Calculated properties

We ran SevenNet-l3i5 (machine-learned potential) on O substituting for N (site 2 of 3) in SrZnC2N4 (P21/m) (1 in 16) and found that its ΔE_sub is -1.90 eV.

When Cd incorporated on the Si sublattice (6-fold site) in benitoite-type BaSi₄O₉ (1 in 8) is calculated with HSE06 hybrid DFT, the ΔE_sub is 10.26 eV.

When Hg incorporated on the Zn sublattice (site 3 of 6) in Zn₆Mg₂S₅Se₃ (#156) (1 in 18) is calculated with SevenNet-0 (machine-learned potential), the ΔE_sub is 1.29 eV.

When Ti substituting for Sc in ScRh2Pt (P4/mmm) (1 in 8) is calculated with PET-MAD-S 1.6 (machine-learned potential), the ΔE_sub is 0.08 eV.

When N incorporated on the O sublattice (site 1 of 3) in Ga₂CdO₄ (#40) (1 in 24) is calculated with DFT (PBEsol), the ΔE_sub is 4.74 eV.

When Bi incorporated on the Sn sublattice in SnFe₂ScO₆ (#146) (1 in 4) is calculated with r2SCAN+rVV10 (remark: doubtful: it includes the strain energy of another functional's geometry), the ΔE_sub is 1.25 eV.

We ran r2SCAN+D3(BJ) on Te incorporated on the Sb sublattice (10-fold site) in AuKRbSb (#38) (1 in 8) and found that its ΔE_sub is -0.09 eV.

When Ag substituting for Cu in ZrNiCuAl (F-43m) (1 in 8) is calculated with r2SCAN meta-GGA, the ΔE_sub is 0.80 eV.

We ran DFT (PBEsol) on I incorporated on the Se sublattice in SnCdCu₂S₂Se₂ (#42) (1 in 8) and found that its ΔE_sub is 0.67 eV.

We ran PET-OMAD-S+D3(BJ) (machine-learned potential) on Sb substituting for Te (3-fold site) in rhombohedral Bi2Te3 (R-3m) (1 in 21) and found that its ΔE_sub is 0.49 eV.

When Cd incorporated on the In sublattice (site 1 of 4) in Ga₄In₄Se₇Te (#1) (1 in 8) is calculated with rev-vdW-DF2 (remark: doubtful: it includes the strain energy of another functional's geometry), the ΔE_sub is 0.65 eV.

When P incorporated on the N sublattice (6-fold site) in TiCaN₂ (#59) (1 in 16) is calculated with r2SCAN meta-GGA, the ΔE_sub is 1.25 eV.

We ran r2SCAN meta-GGA on C incorporated on the N sublattice (next to 4 Al) in Al₃Ga₄N₃P₄ (#8) (1 in 9) and found that its ΔE_sub is 2.23 eV.

We ran vdW-DF-cx on Au incorporated on the B sublattice in zinc-blende BAs (1 in 27) (remark: doubtful: it includes the strain energy of another functional's geometry) and found that its ΔE_sub is 3.60 eV.

When Ga incorporated on the Si sublattice (site 2 of 2) in HgMgSi₂As₄ (#82) (1 in 16) is calculated with r2SCAN meta-GGA, the ΔE_sub is 0.27 eV.

We ran r2SCAN meta-GGA on Hg incorporated on the Ga sublattice in GaPt₂Ti₃ (#123) (1 in 4) and found that its ΔE_sub is 1.16 eV.

We ran r2SCAN+SOC on F incorporated on the S sublattice in Ti₄C₂SSe (#187) (1 in 4) and found that its ΔE_sub is -0.75 eV.

We ran HSE06 hybrid DFT on Sc incorporated on the Ta sublattice in CuCo₂Ta (#123) (1 in 8) and found that its ΔE_sub is -0.32 eV.

When F incorporated on the O sublattice (site 7 of 8) in Ti₄La₃CaO₁₂ (#6) (1 in 24) is calculated with HSE06 hybrid DFT (remark: doubtful: the cells may differ in a second way, such as a distortion that only some of them made, so their differences needn't come from the stated change), the ΔE_sub is 1.07 eV.

We ran r2SCAN+D3(BJ)-ATM on La incorporated on the Sr sublattice in Ir₄YSr (#216) (1 in 4) and found that its ΔE_sub is -1.25 eV.

We ran r2SCAN meta-GGA on Al incorporated on the Si sublattice in GeSiC₃ (#166) (1 in 8) and found that its ΔE_sub is 0.71 eV.

We ran r2SCAN+SOC on Ag incorporated on the vanadium sublattice in A15 SnV₃ (1 in 24) and found that its ΔE_sub is 0.90 eV.

When Mg incorporated on the Pt sublattice in Al₃Pt₂ (#164) (1 in 18) is calculated with SCAN (remark: doubtful: it includes the strain energy of another functional's geometry), the ΔE_sub is 3.70 eV.

When Ge substituting for Pd in B2 PdAl (Pm-3m) (1 in 16) is calculated with PET-MAD-S 1.6 (machine-learned potential), the ΔE_sub is 2.69 eV.